First-principles data

gaseous Co(acac)(CO), name: (acetylacetonato)(carbonyl)cobalt
functional: binary-encounter-Bethe (BEB) theory on G0W0 levels//ωB97X-D3(BJ)
remark: not checked against measurements
electron-impact ionization rate coefficient (Maxwellian electrons, kT = 2 eV): 7.2e-16 m³/s
electron-impact ionization rate coefficient (Maxwellian electrons, kT = 3 eV): 4.8e-15 m³/s
electron-impact ionization rate coefficient (Maxwellian electrons, kT = 5 eV): 2.9e-14 m³/s
electron-impact ionization rate coefficient (Maxwellian electrons, kT = 10 eV): 1.5e-13 m³/s

gaseous HfCl2(NEtMe), name: dichloro(ethylmethylamido)hafnium
functional: binary-encounter-Bethe (BEB) theory on G0W0 levels//ωB97X-D3(BJ)
remark: not checked against measurements
electron-impact ionization rate coefficient (Maxwellian electrons, kT = 2 eV): 9.8e-16 m³/s
electron-impact ionization rate coefficient (Maxwellian electrons, kT = 3 eV): 6.3e-15 m³/s
electron-impact ionization rate coefficient (Maxwellian electrons, kT = 5 eV): 3.6e-14 m³/s
electron-impact ionization rate coefficient (Maxwellian electrons, kT = 10 eV): 1.7e-13 m³/s

gaseous TaCl4(dmp), name: tetrachloro(3-dimethylaminopropyl)tantalum
functional: binary-encounter-Bethe (BEB) theory on G0W0 levels//ωB97X-D3(BJ)
remark: not checked against measurements
electron-impact ionization rate coefficient (Maxwellian electrons, kT = 2 eV): 7.5e-16 m³/s
electron-impact ionization rate coefficient (Maxwellian electrons, kT = 3 eV): 6.8e-15 m³/s
electron-impact ionization rate coefficient (Maxwellian electrons, kT = 5 eV): 4.7e-14 m³/s
electron-impact ionization rate coefficient (Maxwellian electrons, kT = 10 eV): 2.5e-13 m³/s

gaseous NbFCl, name: chlorofluoroniobium
functional: binary-encounter-Bethe (BEB) theory on G0W0 levels//ωB97X-D3(BJ)
remark: not checked against measurements
electron-impact ionization rate coefficient (Maxwellian electrons, kT = 2 eV): 4.7e-16 m³/s
electron-impact ionization rate coefficient (Maxwellian electrons, kT = 3 eV): 3.1e-15 m³/s
electron-impact ionization rate coefficient (Maxwellian electrons, kT = 5 eV): 1.7e-14 m³/s
electron-impact ionization rate coefficient (Maxwellian electrons, kT = 10 eV): 7.7e-14 m³/s

gaseous Y(MeCp)2, name: bis(methylcyclopentadienyl)yttrium
functional: binary-encounter-Bethe (BEB) theory on G0W0 levels//ωB97X-D3(BJ)
remark: not checked against measurements
electron-impact ionization rate coefficient (Maxwellian electrons, kT = 2 eV): 5.5e-15 m³/s
electron-impact ionization rate coefficient (Maxwellian electrons, kT = 3 eV): 2.1e-14 m³/s
electron-impact ionization rate coefficient (Maxwellian electrons, kT = 5 eV): 8.1e-14 m³/s
electron-impact ionization rate coefficient (Maxwellian electrons, kT = 10 eV): 3.1e-13 m³/s

gaseous Te(iPr), name: isopropyltellurium
functional: binary-encounter-Bethe (BEB) theory on G0W0 levels//ωB97X-D3(BJ)
remark: not checked against measurements; a structure keeps a stray imaginary mode
electron-impact ionization rate coefficient (Maxwellian electrons, kT = 2 eV): 1e-15 m³/s
electron-impact ionization rate coefficient (Maxwellian electrons, kT = 3 eV): 6e-15 m³/s
electron-impact ionization rate coefficient (Maxwellian electrons, kT = 5 eV): 3e-14 m³/s
electron-impact ionization rate coefficient (Maxwellian electrons, kT = 10 eV): 1.3e-13 m³/s

gaseous V(NH2)3, name: triamidovanadium
functional: binary-encounter-Bethe (BEB) theory on Hartree-Fock orbitals with an ωB97M-V threshold
remark: not checked against measurements
electron-impact ionization rate coefficient (Maxwellian electrons, kT = 2 eV): 4.2e-16 m³/s

gaseous La(OH)(OiPr)2, name: hydroxodiisopropoxolanthanum
functional: binary-encounter-Bethe (BEB) theory on Hartree-Fock orbitals with an ωB97M-V threshold
remark: not checked against measurements
electron-impact ionization rate coefficient (Maxwellian electrons, kT = 2 eV): 7e-16 m³/s
electron-impact ionization rate coefficient (Maxwellian electrons, kT = 3 eV): 5.3e-15 m³/s
electron-impact ionization rate coefficient (Maxwellian electrons, kT = 5 eV): 3.4e-14 m³/s
electron-impact ionization rate coefficient (Maxwellian electrons, kT = 10 eV): 1.8e-13 m³/s

gaseous InMe3(C2H4), name: (ethylene)trimethylindium
functional: binary-encounter-Bethe (BEB) theory on G0W0 levels//ωB97X-D3(BJ)
remark: not checked against measurements
electron-impact ionization rate coefficient (Maxwellian electrons, kT = 2 eV): 6.6e-16 m³/s
electron-impact ionization rate coefficient (Maxwellian electrons, kT = 3 eV): 4.8e-15 m³/s
electron-impact ionization rate coefficient (Maxwellian electrons, kT = 5 eV): 2.9e-14 m³/s
electron-impact ionization rate coefficient (Maxwellian electrons, kT = 10 eV): 1.5e-13 m³/s

gaseous Si(CH2Ph)Cl3, name: (benzyl)trichlorosilane
functional: binary-encounter-Bethe (BEB) theory on G0W0 levels//ωB97X-D3(BJ)
remark: not checked against measurements
electron-impact ionization rate coefficient (Maxwellian electrons, kT = 2 eV): 7.3e-16 m³/s
electron-impact ionization rate coefficient (Maxwellian electrons, kT = 3 eV): 5.9e-15 m³/s
electron-impact ionization rate coefficient (Maxwellian electrons, kT = 5 eV): 3.9e-14 m³/s
electron-impact ionization rate coefficient (Maxwellian electrons, kT = 10 eV): 2.1e-13 m³/s

gaseous IrMeF, name: fluoro(methyl)iridium
functional: binary-encounter-Bethe (BEB) theory on Hartree-Fock orbitals with an ωB97M-V threshold
remark: not checked against measurements; a ground state's spin is unsure
electron-impact ionization rate coefficient (Maxwellian electrons, kT = 2 eV): 2.2e-16 m³/s
electron-impact ionization rate coefficient (Maxwellian electrons, kT = 3 eV): 1.8e-15 m³/s

gaseous Se(NH2)(OtBu), name: amido(tert-butoxo)selenium
functional: binary-encounter-Bethe (BEB) theory on Hartree-Fock orbitals with an ωB97M-V threshold
remark: not checked against measurements
electron-impact ionization rate coefficient (Maxwellian electrons, kT = 2 eV): 5.3e-16 m³/s
electron-impact ionization rate coefficient (Maxwellian electrons, kT = 3 eV): 3.7e-15 m³/s
electron-impact ionization rate coefficient (Maxwellian electrons, kT = 5 eV): 2.3e-14 m³/s
electron-impact ionization rate coefficient (Maxwellian electrons, kT = 10 eV): 1.2e-13 m³/s

gaseous ZrCl2, name: zirconium dichloride
functional: binary-encounter-Bethe (BEB) theory on G0W0 levels//ωB97X-D3(BJ)
remark: not checked against measurements
electron-impact ionization rate coefficient (Maxwellian electrons, kT = 2 eV): 7.6e-16 m³/s
electron-impact ionization rate coefficient (Maxwellian electrons, kT = 3 eV): 4.6e-15 m³/s
electron-impact ionization rate coefficient (Maxwellian electrons, kT = 5 eV): 2.4e-14 m³/s
electron-impact ionization rate coefficient (Maxwellian electrons, kT = 10 eV): 1.1e-13 m³/s

gaseous SiF2(NHtBu), name: (tert-butylamido)difluorosilicon
functional: binary-encounter-Bethe (BEB) theory on G0W0 levels//ωB97X-D3(BJ)
remark: not checked against measurements
electron-impact ionization rate coefficient (Maxwellian electrons, kT = 2 eV): 3.2e-16 m³/s
electron-impact ionization rate coefficient (Maxwellian electrons, kT = 3 eV): 2.7e-15 m³/s
electron-impact ionization rate coefficient (Maxwellian electrons, kT = 5 eV): 1.9e-14 m³/s
electron-impact ionization rate coefficient (Maxwellian electrons, kT = 10 eV): 1.1e-13 m³/s

gaseous As(vinyl)3, name: trivinylarsine
functional: binary-encounter-Bethe (BEB) theory on G0W0 levels//ωB97X-D3(BJ)
remark: not checked against measurements
electron-impact ionization rate coefficient (Maxwellian electrons, kT = 2 eV): 7.5e-16 m³/s
electron-impact ionization rate coefficient (Maxwellian electrons, kT = 3 eV): 5.4e-15 m³/s
electron-impact ionization rate coefficient (Maxwellian electrons, kT = 5 eV): 3.2e-14 m³/s
electron-impact ionization rate coefficient (Maxwellian electrons, kT = 10 eV): 1.5e-13 m³/s

gaseous RuH2F, name: fluorodihydridoruthenium
functional: binary-encounter-Bethe (BEB) theory on G0W0 levels//ωB97X-D3(BJ)
remark: not checked against measurements; a species has a lower, rearranged form
electron-impact ionization rate coefficient (Maxwellian electrons, kT = 2 eV): 2.6e-16 m³/s
electron-impact ionization rate coefficient (Maxwellian electrons, kT = 3 eV): 2e-15 m³/s
electron-impact ionization rate coefficient (Maxwellian electrons, kT = 5 eV): 1.2e-14 m³/s
electron-impact ionization rate coefficient (Maxwellian electrons, kT = 10 eV): 6e-14 m³/s

gaseous InMe2(OSiMe3), name: dimethyl(trimethylsiloxo)indium
functional: binary-encounter-Bethe (BEB) theory on G0W0 levels//ωB97X-D3(BJ)
remark: not checked against measurements
electron-impact ionization rate coefficient (Maxwellian electrons, kT = 2 eV): 5.9e-16 m³/s
electron-impact ionization rate coefficient (Maxwellian electrons, kT = 3 eV): 5e-15 m³/s
electron-impact ionization rate coefficient (Maxwellian electrons, kT = 5 eV): 3.4e-14 m³/s
electron-impact ionization rate coefficient (Maxwellian electrons, kT = 10 eV): 1.8e-13 m³/s

gaseous VCpF, name: (cyclopentadienyl)fluorovanadium
functional: binary-encounter-Bethe (BEB) theory on Hartree-Fock orbitals with an ωB97M-V threshold
remark: not checked against measurements
electron-impact ionization rate coefficient (Maxwellian electrons, kT = 2 eV): 4.9e-16 m³/s
electron-impact ionization rate coefficient (Maxwellian electrons, kT = 3 eV): 3.3e-15 m³/s
electron-impact ionization rate coefficient (Maxwellian electrons, kT = 5 eV): 1.9e-14 m³/s
electron-impact ionization rate coefficient (Maxwellian electrons, kT = 10 eV): 9.5e-14 m³/s

gaseous (SiF3)2O, name: hexafluorodisiloxane
functional: binary-encounter-Bethe (BEB) theory on G0W0 levels//ωB97X-D3(BJ)
remark: not checked against measurements
electron-impact ionization rate coefficient (Maxwellian electrons, kT = 2 eV): 1.7e-17 m³/s
electron-impact ionization rate coefficient (Maxwellian electrons, kT = 3 eV): 3.6e-16 m³/s
electron-impact ionization rate coefficient (Maxwellian electrons, kT = 5 eV): 4.9e-15 m³/s
electron-impact ionization rate coefficient (Maxwellian electrons, kT = 10 eV): 4.5e-14 m³/s

gaseous VEt4, name: tetraethylvanadium
functional: binary-encounter-Bethe (BEB) theory on Hartree-Fock orbitals with an ωB97M-V threshold
remark: not checked against measurements
electron-impact ionization rate coefficient (Maxwellian electrons, kT = 2 eV): 7.1e-16 m³/s
electron-impact ionization rate coefficient (Maxwellian electrons, kT = 3 eV): 5.2e-15 m³/s
electron-impact ionization rate coefficient (Maxwellian electrons, kT = 5 eV): 3.3e-14 m³/s
electron-impact ionization rate coefficient (Maxwellian electrons, kT = 10 eV): 1.8e-13 m³/s

gaseous PtMe3(NH2), name: amidotrimethylplatinum
functional: binary-encounter-Bethe (BEB) theory on G0W0 levels//ωB97X-D3(BJ)
remark: not checked against measurements
electron-impact ionization rate coefficient (Maxwellian electrons, kT = 2 eV): 8.4e-16 m³/s
electron-impact ionization rate coefficient (Maxwellian electrons, kT = 3 eV): 5.7e-15 m³/s
electron-impact ionization rate coefficient (Maxwellian electrons, kT = 5 eV): 3.3e-14 m³/s
electron-impact ionization rate coefficient (Maxwellian electrons, kT = 10 eV): 1.6e-13 m³/s

gaseous SnEt3, name: triethyltin
functional: binary-encounter-Bethe (BEB) theory on G0W0 levels//ωB97X-D3(BJ)
remark: not checked against measurements
electron-impact ionization rate coefficient (Maxwellian electrons, kT = 2 eV): 1.1e-15 m³/s
electron-impact ionization rate coefficient (Maxwellian electrons, kT = 3 eV): 6.9e-15 m³/s
electron-impact ionization rate coefficient (Maxwellian electrons, kT = 5 eV): 3.8e-14 m³/s
electron-impact ionization rate coefficient (Maxwellian electrons, kT = 10 eV): 1.8e-13 m³/s

gaseous TaCl3(OiPr)2, name: trichlorodiisopropoxotantalum
functional: binary-encounter-Bethe (BEB) theory on G0W0 levels//ωB97X-D3(BJ)
remark: not checked against measurements
electron-impact ionization rate coefficient (Maxwellian electrons, kT = 2 eV): 6.2e-16 m³/s
electron-impact ionization rate coefficient (Maxwellian electrons, kT = 3 eV): 5.9e-15 m³/s
electron-impact ionization rate coefficient (Maxwellian electrons, kT = 5 eV): 4.3e-14 m³/s
electron-impact ionization rate coefficient (Maxwellian electrons, kT = 10 eV): 2.4e-13 m³/s